Calculated properties

| formula | symmetry | functional | result | experimental value |
|---|---|---|---|---|
| TlSO₃F | R3̄m, rhombohedral | rev-vdW-DF2 | mass density 4.27 g/cm3; formation energy with respect to competing phases 86 meV/atom | - |
| claudetite II (As₂O₃) | P2₁/c, monoclinic | r²SCAN+rVV10 | mass density 4.11 g/cm3; formation energy with respect to competing phases 7 meV/atom; cohesive energy 4.23 eV per atom | density = 4020 kg/m³, or 4.02 g/cm³ (monoclinic (claudetite II)), cohesive energy = 4.1007 eV per atom (claudetite, 0 K) |